Calculated properties

[harmonic transition-state theory on r2SCAN+rVV10//rev-vdW-DF2] reaction Rh(C2H4)2(Cp)* → Rh(cyclo[CCHCHCHCH])(C2H4)2* + H* on Rh(211) precovered with 11.2 H per nm², 1.78 nm² of surface per periodic cell (remark: the same calculation in rev-vdW-DF2 missed its lab check on clean surfaces' barriers; an adsorbate's ring lies on the surface, and has nearly left its metal; an adsorbed state may be short-lived; the slab's lower magnetic state isn't used; may be too fast, as any rise to the separated fragments isn't counted): 200 °C forward rate constant, log10(k/s⁻¹) = 6.3, 300 °C forward rate constant, log10(k/s⁻¹) = 7.5, 400 °C forward rate constant, log10(k/s⁻¹) = 8.3